Computed values

1. ordered Rb0.25K0.75Si [P-43n], (100) facet: r2SCAN VBM depth below vacuum 2.6 eV